First-principles data

With r²SCAN, we obtain for AgWSbO6 [P-31c, No. 163] (at 600 kelvin) a phononic part of the thermal conductivity of 1.2 W/m·K, a phonon thermal conductivity of the isotopically pure crystal of 1.3 W/m·K, a κ_ph with boundary scattering for 100 nm grains of 1.2 W/m·K, a lattice heat diffusivity of 0.44 mm²/s, an isochoric volumetric heat capacity of 2.83 MJ/(m³ K) and a heat-capacity-weighted mean anharmonic linewidth relative to frequency (%) of 7.6.

Calculations on ordered Ba0.5Sr0.5CO3 [C2/c, No. 15] (at 300 kelvin) with r²SCAN yield a median phonon mean free path for heat conduction of 14 nm, a median heat-carrier speed of 2.4 km s⁻¹ and a median relaxation time τ of the heat carriers of 4.6 ps.

With r²SCAN, we obtain for CdZnTeSe [I212121] (remark: signs depend on the cell's orientation) a second-order NLO tensor element d14 of -41.8 pm/V.

With r²SCAN+rVV10, we obtain for ordered CdSnSb0.5As1.5 [C2, No. 5] (at 300 kelvin) a phononic part of the thermal conductivity of 5.4 W/m·K, a phonon thermal conductivity of the isotopically pure crystal of 5.5 W/m·K, a κ_ph with boundary scattering for 100 nm grains of 2.4 W/m·K, a lattice heat diffusivity of 4.0 mm²/s, an isochoric volumetric heat capacity of 1.35 MJ/(m³ K) and a heat-capacity-weighted mean anharmonic linewidth relative to frequency (%) of 1.5.

With r²SCAN, we obtain for Sr2Zn(BO3)2 [C2/m, No. 12] a frequency of the strongest IR mode of 1265 1/cm, an I_IR of the strongest band of 2499 km/mol, a total infrared intensity of 7745 km/mol and a max. polar LO freq. of 1387 1/cm.

Calculations on Ca2InRuO6 [P21/c, No. 14] (at 300 kelvin) with r²SCAN yield a frequency ω at which the normalized cumulative κ_L of 100 nm grains reaches 50% of 83 1/cm and a frequency ω at which the normalized cumulative κ_L of 100 nm grains reaches 90% of 231 1/cm.

With r²SCAN, we obtain for KGeON [Pca21] (remark: signs depend on the cell's orientation) a Pockels tensor component r33 of -0.78 pm/V, a Pockels tensor component r13 of 0.71 pm/V, a Pockels tensor component r51 of 0.51 pm/V, a Pockels tensor component r23 of 0.42 pm/V and a Pockels tensor component r42 of 0.40 pm/V.

Calculations on BaCaMgAs2 [Cmc21] with r²SCAN+rVV10 (remark: without LO-TO splitting) yield a highest-frequency Γ mode without LO–TO splitting of 293 1/cm.